First-principles data

TiV3Mo4Pd4 (I4mm) / DFT (PBEsol) / calculated band gap: 0.0 eV
orthorhombic Ga₂Al₃As₃Sb₂ (Imm2, No. 44), (100) surface plane, 8.3 Å thin film / DFT (PBEsol) / calculated band gap: 0.6 eV
rhombohedral Sc₂InSe (R-3m, No. 166), (11-20) surface plane, 5.4 Å thin film / hybrid DFT (HSE06) / calculated band gap: 0.0 eV
orthorhombic TaNb₃Ru₂ (Amm2, No. 38) / vdW-DF3-opt2 / calculated band gap: 0.0 eV